Compound & Symmetry & System & Functional & Result \\
\hline
Hg6S5Se & P-4m2 & on the lattice of Cd6S5Se & Stillinger-Weber (force field) & K$_{0}$ 68 GPa \\
BiTl$_{2}$SbSe$_{4}$ & C2/m & biaxially strained by -2% in the (010) plane & PBEsol & total energy per atom referenced to zero strain 5.980 meV/atom; mean in-plane stress (negative in compression) -1.716 GPa \\
NiFe$_{2}$ & Cmmm & - & SevenNet-l3i5 (machine-learned potential) & formation energy from the elements -0.05 eV per atom \\
CaZn2Cu3 & Cmmm & +1.5% uniaxial strain along [100] & revPBE & calculated bandgap 0.00 eV \\